DFT results

According to HSE06, BaCl₃H in P2₁/c has a computed bandgap energy of 6.84 eV.
At the r2SCAN+U level, Ti6CCl12 in P1 shows a computed minimum vertical gap between the valence and conduction bands of 1.29 eV.
At the r²SCAN level, Ca4Mg3Ga in P4/mmm shows a reflectance at 450 nm of 55 %, a reflectance at 550 nm of 61 %, a reflectance at 633 nm of 64 % and a reflectance at 650 nm of 65 %.
At the r²SCAN level, Sc2O2Se in P63/mmc shows an electron effective mass m* of 0.80 m0.
At the r²SCAN level, spinel CdIn₂O₄ shows a ratio of bulk to shear moduli (K/G) of 3.09, a longitudinal wave speed cL of 5.52 km/s, a transverse elastic wave velocity vt of 2.62 km/s, a mean sound velocity vm of 2.95 km/s, a Debye temperature of 365 K and a κL,min of 1.0 W/m-K.
According to r²SCAN, intermetallic Y₈Mg in Fmmm has a C44 of 32.4 GPa, a C55 of 32.6 GPa and a C66 of 32.9 GPa.
At the r²SCAN level, CoNi₁₂Sb₃ (cobalt nickel antimonide) in P4/mmm shows a density of states at the Fermi level with spin-orbit coupling of 0.85 per eV per atom.
According to r²SCAN, SrPd₂As₂ (strontium palladium arsenide) in I4/mmm has an interband contribution to ε2 at 0.5 eV of 76, an interband contribution to ε2 at 0.75 eV of 25, an interband contribution to ε2 at 1 eV of 15, an interband contribution to ε2 at 1.25 eV of 12, an interband contribution to ε2 at 1.5 eV of 9.6 and an interband contribution to ε2 at 2 eV of 7.5.